{"formula": "an interstitial O2 molecule in amorphous InGaZnO4 of low density (5.24 g/cm³)", "case": "at a site beside a void where it rests at charge 0 as a triplet O2 molecule, with O bonded to no metal, and O bonded to no metal", "xc": "HSE06 (relaxed in HSE06)", "remark": "a learned potential made the glass; not checked against measurements, and a related check on crystals missed; one site in one model", "(−2/0) thermodynamic transition level below the conduction band edge [eV]": 0.14, "(−1/0) thermodynamic transition level below the conduction band edge [eV]": 0.07, "(−2/−1) thermodynamic transition level below the conduction band edge [eV]": 0.21}